First-principles data

We ran PET-OMat-S (machine-learned potential) on the point defect Fe_Si (site 4 of 4) in TiSiC₂ (P3m1) (sublattice concentration 1/12) and found that its substitutional energy is 2.29 eV.

We ran PET-OMat-S (machine-learned potential) on the point defect Mg_Al (site 1 of 2) in rhombohedral Al₄C₃ (sublattice concentration 1/16) and found that its substitutional energy is 2.43 eV.

We ran r2SCAN on Cu substituting for Au in Mg5Au (R32) (1 in 4) (remark: doubtful: it includes the strain energy of another functional's geometry) and found that its substitutional energy is 1.47 eV.

When the point defect Cd_Li in LiAg₂ (P3̄m1) (sublattice concentration 1/9) is calculated with PBE, the substitutional energy is 0.00 eV.

When the point defect Ta_W in WB₄ (Immm) ((001)-oriented, in-plane biaxial strain of +1.5%, 1 of 6 sites doped) is calculated with MACE-MPA-0 (machine-learned potential), the substitutional energy is 0.17 eV.

When Cl substituting for O (3-fold site) in MgPbSn2O6 (R3) (1 in 18) is calculated with PBEsol (remark: doubtful: it includes the strain energy of another functional's geometry), the substitutional energy is 2.55 eV.

We ran PBE+rVV10L on Ga substituting for Si (site 1 of 2) in NbTi3Si2Ge2 (Pm) (1 in 8) (remark: doubtful: it includes the strain energy of another functional's geometry) and found that its substitutional energy is 0.32 eV.

When the point defect As_S (site 3 of 3) in HfZrSe₃S₃ (Pm) (sublattice concentration 1/12) is calculated with PBE+D3(BJ) (remark: doubtful), the substitutional energy is 2.37 eV.